Q: What does RPBE on rescaled r2SCAN geometries give for a self-supporting film (orientation (112), thickness 2.35 nm) of Al3 Hf1 (I4/mmm, no. 139) (D0_22 structure, 10 atomic layers thick)?
A: The g(EF), electronic density of states per atom at the Fermi level is 0.419 states/(eV atom).

Q: What does r2SCAN on PBEsol geometries give for random substitution of aluminum by cobalt in aluminum (Fm3̄m, no. 225) (12.0 per 100 host sites, ferromagnetic initial configuration) (remark: this functional tends to overestimate metals' moments)?
A: The g(EF), electronic density of states per atom at the Fermi level is 0.40 states/(eV atom).

Task: estimate the r2SCAN on PBEsol geometries result for random substitution of copper by arsenic in copper (Fm3̄m, no. 225) (N_defects/N_sites = 12.0/100).
Answer: g(EF), electronic density of states per atom at the Fermi level 0.29 states/(eV atom)

Q: What does PBEsol give for amorphous Ru35W65 (melt-quenched) (remark: one sample is partly crystalline; a learned potential made the glass)?
A: The total DOS per atom at the Fermi energy is 0.80 states/(eV atom).

Task: estimate the r2SCAN result for a free-standing 1.3 nm thick (110) film of Al3Sc (Pm-3m) (9 atomic layers, both faces Al-terminated, with 4.2 O atoms/nm² adsorbed in an ordered layer on the top face).
Answer: electronic density of states D(EF) per atom of the conducting material 0.417 states/(eV atom)

Task: estimate the PBEsol result for a-Ru₃₅Ti₆₅ (liquid-quenched) (remark: one sample is partly crystalline; a learned potential made the glass).
Answer: total DOS per atom at the Fermi energy 1.1 states/(eV atom)

Q: What does PBEsol on rescaled r2SCAN geometries give for a free-standing 1.11 nm thick (0001) film of MoP (P-6m2) (7 atomic layers, both faces Mo-terminated, with 5.5 Cl atoms/nm² adsorbed in an ordered layer on the top face)?
A: The electronic density of states D(EF) per atom of the conducting material is 0.954 states/(eV atom).

Task: estimate the PBEsol + non-self-consistent spin-orbit coupling on rescaled r2SCAN geometries result for a self-supporting film (orientation (0001), thickness 0.71 nm) of tungsten carbide (P6̄m2, no. 187) (5 atomic layers, W-terminated on both sides, ordered N adlayer of 6.8 atoms/nm² on the top surface).
Answer: electronic density of states D(EF) per atom of the conducting material 0.357 states/(eV atom)

Task: estimate the r2SCAN result for a self-supporting film (orientation (111), thickness 3.03 nm) of Al1 Os1 (Pm3̄m, no. 221) (35-layer slab, Al-terminated on both sides).
Answer: g(EF), electronic density of states per atom at the Fermi level 0.710 states/(eV atom)

Q: What does r2SCAN on PBEsol geometries give for random substitution of aluminum by tantalum in nickel monoaluminide (Pm3̄m, no. 221) (6% Al-site defects, equivalent to 2.8 in every 100 lattice sites, spins initialized ferromagnetically) (remark: this functional tends to overestimate metals' moments)?
A: The g(EF), electronic density of states per atom at the Fermi level is 0.38 states/(eV atom).

Task: estimate the PBEsol + non-self-consistent spin-orbit coupling on rescaled r2SCAN geometries result for a suspended 0.99 nm diameter [010]-oriented nanowire of palladium monosilicide (Pnma, no. 62) (wire stoichiometry Pd₉Si₉, 18 atoms in the 1D unit cell).
Answer: g(EF), electronic density of states per atom at the Fermi level 0.338 states/(eV atom)

Task: estimate the LDA on PBEsol geometries result for randomly placed Si atoms on Al sites in RuAl (Pm-3m) (6.1 per 100 lattice sites, or 12% of the Al sites).
Answer: g(EF), electronic density of states per atom at the Fermi level 0.73 states/(eV atom)

Task: estimate the PBEsol result for amorphous Ru30Al45N25 (melt-quenched) (remark: its elements have begun to separate, so it may depend on the cell's size; not fully relaxed; a learned potential made the glass).
Answer: total DOS per atom at the Fermi energy 0.42 states/(eV atom)

Task: estimate the r2SCAN on PBEsol geometries result for a-Zr₃Al (liquid-quenched) (remark: a learned potential made the glass).
Answer: total DOS per atom at the Fermi energy 0.93 states/(eV atom) and energy above the Pm-3m crystal 0.174 eV/atom

Task: estimate the PBEsol on rescaled r2SCAN geometries result for a self-supporting film (orientation (001), thickness 2.12 nm) of Al3 Os2 (I4/mmm, no. 139) (15-atomic-layer slab, Al-terminated on both sides, unrelaxed spacing of 1.26 Å to the subsurface Os layer).
Answer: g(EF), electronic density of states per atom at the Fermi level 0.275 states/(eV atom)

Task: estimate the PBEsol + non-self-consistent spin-orbit coupling on rescaled r2SCAN geometries result for a free-standing 1.35 nm diameter [010] nanowire of PtSi (Pnma) (34 atoms per repeat, as Pt17Si17).
Answer: g(EF), electronic density of states per atom at the Fermi level 0.464 states/(eV atom)